## NbWGe2Si2 (space group C2/m)
DFT (PBEsol) results
E_f: -0.36 eV/atom

## ordered K0.4Li0.6Br (space group C2/m), (010) slab, slab thickness = 6.3 Å
HISS results
calculated VBM–CBM gap: 5.44 eV

## 3R-LaCuO2, As on the Cu site (As(Cu)), sublattice concentration 1/8
PBEsol+SOC results
remark: doubtful: differences from other cells or methods may come from unequal k-meshes, smearings or other settings
maximum site-projected spin moment: 0.584 μ_B

## MoRu2Ni (space group P4/mmm), Zn on the Ni site (Zn(Ni)), sublattice concentration 1/8
hybrid DFT (HSE06) results
density of electronic states g(E) within roughly 0.4 eV on either side of the Fermi level: 0.532 states/eV per atom

## ZrVAt6 (space group P-31m), neutral interstitial Zr (Zr(i)), 24-atom simulation cell
DFT (PBEsol) results
remark: doubtful: the moment doesn't fit the electron count, so bands are partly filled on this k-mesh
total spin magnetic moment of the cell: 10 μ_B
maximum site-projected spin moment: 2.308 μ_B

## Co2AgCu (space group I4/mmm), (100) slab, slab thickness = 7.1 Å
DFT (r2SCAN) results
work function φ: 4.23 eV

## La2RhSn4 (space group Amm2), (110) surface, 6.5 Å film
DFT (r2SCAN) results
average nearest-neighbor distance ⟨dNN⟩: 2.799 Å
slab thickness between the outermost nuclei: 4.929 Å
shortest interatomic contact: 2.599 Å

## Ti2Hf2MoC5 (space group R-3m), neutral interstitial B (B(i)), 40-atom simulation cell
r2SCAN+SOC results
density of electronic states g(E) within roughly 0.4 eV on either side of the Fermi level: 0.260 states/eV per atom

## Mg2GeSiN4 (space group Pmn21), (010) slab, slab thickness = 11.4 Å
hybrid DFT (HSE06) results
average nearest-neighbor distance ⟨dNN⟩: 1.830 Å
slab thickness between the outermost nuclei: 9.255 Å
shortest interatomic contact: 1.727 Å

## BaAu11Zn (space group P-1), neutral vacancy on the Au sublattice (V(Au)) (next to 11 Au, 1 Ba and 1 Zn), 26-atom simulation cell
DFT (PBEsol) results
density of electronic states g(E) within roughly 0.4 eV on either side of the Fermi level: 0.273 states/eV per atom

## Y2ZrAs3 (space group I4/mmm), (110) surface, 5.6 Å film
hybrid DFT (HSE06) results
density of electronic states g(E) within roughly 0.2 eV on either side of the Fermi level: 0.226 states/eV per atom

## MgSc2Au (space group P4/mmm), Ag on the Mg site (Ag(Mg)), 25% Ag doping
hybrid DFT (HSE06) results
density of electronic states g(E) within roughly 0.4 eV on either side of the Fermi level: 0.397 states/eV per atom